Formula; Space group; Case; Theory; Volume [Å³ per atom]
BaSrZnAsSb; Pm, No. 6; -; MACE-MPA-0 (machine-learned potential); 33.7
CaLaNi; Cmcm, No. 63; -; vdW-DF-cx; 27.6
ScZrRhCu; F-43m, No. 216; at 6 GPa; PET-OMAD-S (machine-learned potential); 16.1
CdHg3Zn2Se6; Cm, No. 8; -; hybrid DFT (HSE06); 27.2
BaYSe2F; P4/mmm, No. 123; -; r2SCAN+D3(BJ); 26.8
XeF2; I4/mmm, No. 139; -; DFT-LDA; 18.3
PdTaNbS4Se2; Cm; -; rev-vdW-DF2; 20.2
BaRu2AsP; I4mm, No. 107; -; DFT (r2SCAN); 20.7